Calculated properties

formula	space group	case	theory	remark	result
Ba3Ti2SnO9	Cmm2	neutral Ba-on-Ti antisite, 30-atom cell, from the pure elements	PET-OMat-S (machine-learned potential)	-	formation energy 8.1 eV
PdK2S2(100) slab	Pbam, No. 55	13.6 Å thin film	PET-OMAD-S (machine-learned potential)	-	surface energy 0.5 J/m²
Cd3HgTe4	P3m1	(11-20) surface, 6.9 Å film	PBEsol	-	surface energy 0.2 J/m²
GaTi6Si	P-6m2, No. 187	Al-for-Si substitution (Al_Si), on 1 of 6 sublattice sites	r2SCAN	-	substitution energy 0.7 eV
In2SeS	P3m1, No. 156	Br-for-Se substitution (Br_Se) (site 2 of 3), on 1 of 9 sublattice sites	r²SCAN+D3(BJ)	-	substitution energy 1.0 eV
AlAgMg2Se4	I-42m, No. 121	-	MACE-MPA-0 (machine-learned potential)	-	elastic constant C44 23.41 GPa; Poisson's ratio (Hill average) 0.342; longitudinal speed of sound in a polycrystal 4.234 km/s; transverse speed of sound in a polycrystal 2.075 km/s; elastic Debye temperature 233.7 K
BaTiO3 (barium titanate)	C2/m, No. 12	(100)-oriented surface, 12.9 Å thin film	HISS	doubtful: it includes the strain energy of another functional's geometry	surface energy 0.3 J/m²
InGa2Te2Se	Cm	-	PET-OMat-S+D3(BJ) (machine-learned potential)	-	bulk modulus 23 GPa